At the PBE0 level, Mg3ZnO4 (P3m1) (+0.75% biaxial strain in the (0001) plane) shows a theoretical VBM–CBM gap of 4.54 eV.
At the r2SCAN+rVV10 level, InPbS$_{3}$ (P-31m) shows an enthalpy of formation of -0.47 eV per atom.
According to r2SCAN meta-GGA, Y2Pt2Ag (Immm) has a V/N of 21.3 A^3/atom.
At the HSE06 hybrid DFT level, TiV$_{3}$C$_{2}$ (P3m1) (remark: without LO-TO splitting) shows a highest optical phonon frequency at Γ of 681 cm⁻¹.
According to DFT-LDA, MgHgPb$_{2}$P$_{4}$ (I-4) has a V/N of 26.0 A^3/atom.
According to MEAM (force field), CoNi$_{5}$ (P4/mmm) (+1.6% uniaxial strain along [110]) (remark: without LO-TO splitting) has a highest optical phonon frequency at Γ of 318 cm⁻¹.
At the AM05 level, TiCuZnAl (F-43m) (on the lattice of TiPdZnAl) shows a density of states within about 0.2 eV of the Fermi energy of 0.610 states/eV per atom and a mean magnitude of the group velocity on the Fermi surface of 3.009 10⁵ m/s.
At the GGA-PBEsol level, AlB$_{4}$N$_{5}$ (I-4m2) (-1% uniaxial strain along [110]) (remark: without LO-TO splitting) shows a highest optical phonon frequency at Γ of 1195 cm⁻¹.
According to HSE06 hybrid DFT, Cd$_{4}$Co (I4/m) has an enthalpy of formation of 0.28 eV per atom.
At the r2SCAN meta-GGA level, NaCdPTe$_{4}$ (I-4) shows an electron effective mass of 1.49 m_0.
At the EV93 level, SrZnTeO$_{5}$ (C2/c) shows a theoretical smallest direct gap of 2.295 eV.
According to GGA-PBEsol, MoGeSi (Fdd2) has a density of states within about 0.2 eV of the Fermi energy of 0.298 states/eV per atom, a polycrystalline shear modulus in the Voigt-Reuss-Hill approximation of 100.2 GPa, an aggregate Young's modulus Y (VRH) of 256.5 GPa, a polarization-averaged intraband plasma energy of 2.217 eV, an orientation-averaged ρλ product of 37.11 10⁻¹⁶ Ω m² and a VRH Poisson's ratio of 0.280.